Calculated properties

Crystal  Space group  System  Functional  Fundamental gap from Hubbard-corrected PBEsol (PBEsol+U+V) [eV]  experiment
Li4AgFeCl8  C2/m, #12  element: Fe  PBEsol+U+V (U and V by linear response)  1.39  -
Cs2CoF5  P4/mmm, #123  element: Co  PBEsol+U+V (U and V by linear response)  3.16  -
MgCo4F10  C2, #5  element: Co  PBEsol+U+V (U and V by linear response)  4.93  -
V2SiO4  Fd-3m, #227  element: V  PBEsol+U+V (U and V by linear response)  3.78  -
MgMnCl4  Fdd2, #43  element: Mn  PBEsol+U+V (U and V by linear response)  4.41  -
SrCoO2  Cmcm, #63  element: Co  PBEsol+U+V (U and V by linear response)  2.91  -
Cs2AgF6  I4/mmm, #139  element: Ag  PBEsol+U+V (U and V by linear response)  1.38  -
Mn2O3 (dimanganese trioxide)  C2/c, #15  element: Mn  PBEsol+U+V (U and V by linear response)  0.53  Mn2O3 (ζ, perovskite, P-1): band gap = 0.45 eV (direct)